First-principles data

With r²SCAN, we obtain for the V_Au^× defect in Mg2Pt5Au (Pbam) (32-atom simulation cell) a mean density of states in a window of roughly ±0.4 eV centred on EF of 0.702 states/eV per atom. With HISS, we obtain for a (11-20)-oriented surface of In3AlO6 (P-6m2) (6.8 Å thin film) an ionisation energy of 7.5 eV. Calculations on a neutral Sr vacancy in SrCuGaN (P4/nmm) (32-atom cell, from the pure elements) with r²SCAN yield an energy of formation of 4.4 eV. With HSE06, we obtain for a (100)-oriented surface of CsCdInP2 (C2/m) (13.7 Å thin film) a mean nearest-neighbour distance of 2.767 angstrom, a film thickness t from the outermost nuclear positions of 11.15 angstrom and a minimum atomic pair distance r_min of 2.534 angstrom. With HISS, we obtain for a (11-20)-oriented surface of RbScS2 (R-3m) (7.6 Å thin film) (remark: doubtful: it includes the strain energy of another functional's geometry) a surface energy γ of 0.5 J/m². With vdW-DF-cx, we obtain for Rb2FeI4 (P2_1) a largest local spin magnetic moment μ_spin of 3.459 μ_B. Calculations on a slab model of the (001) surface of CaRuO3 (~8 Å thick, outermost O replaced by S) with GGA-PBEsol yield a mean nearest-neighbour distance of 2.061 angstrom, an out-of-plane distance between the outermost atoms of 8.898 angstrom and a nearest-neighbor distance between a substituted site and the rest of the film of 2.198 angstrom. With HSE06, we obtain for the (100) surface of TiTaMo4 (Cmmm) (4.4 Å film) a mean density of states in a window of roughly ±0.2 eV centred on EF of 1.182 states/eV per atom.